Compound  Symmetry  Case  Method  Remark  Net spin moment of the cell [μB]  Largest spin moment on one atom [μB]
InSbO3  R3m  germanium-on-antimony substitution (GeSb), 1 in 7  r2SCAN+rVV10  -  1  0.155
Cu3Ga3SiSe8  P-4  Mn substituting for Cu (site 2 of 2), 1 in 6  BEEF-vdW  doubtful: the moment doesn't fit the electron count, so bands are partly filled on this k-mesh  4.217  3.871
ordered Sr0.5Ca0.5CrO4  I-4m2  neutral chromium vacancy (VCr) (site 1 of 2), 36-atom cell  r2SCAN+rVV10  -  6  1.402
ordered Sc0.4Al0.6N  Imm2  neutral scandium vacancy (VSc), 50-atom cell  r2SCAN+D3(BJ)-ATM  -  3  0.636